| formula | space group | method | calculated lowest direct band-gap energy E_dir [eV] |
|---|---|---|---|
| Ag1 Ba2 Cu1 F2 Te2 | P4̄m2, No. 115 | HSE06 | 2.404 |
| LiIrSe2 | R-3m | r²SCAN | 1.192 |